| crystal | system | method | remark | Hf 4f7/2 binding energy shift relative to the substrate peak [eV] | initial-state contribution to the Hf 4f7/2 core-level shift relative to the substrate peak [eV] | core-hole screening contribution to the Hf 4f7/2 BE shift relative to the substrate signal [eV] |
|---|---|---|---|---|---|---|
| surface-hydroxylated m-HfO2(-111) (2.3 OH_t and 2.3 OH_br per nm²) | surface Hf atom (bonded to 6 O, and to O of the adsorbate; 1.6 Å below the adsorbate-free surface's top heavy atom; one of 2 alike) beside the adsorbed product of the step O-H* + Hf(OiPr)4 → O-Hf(OiPr)3* + iPrOH, areal coverage of 0.76 per square nanometer | r2SCAN ΔSCF on r2SCAN+rVV10 geometries | its lab check passed, but had no case like this; the product may have lower forms; less sure for a transition metal in a compound | 0.15 | 0.06 | 0.09 |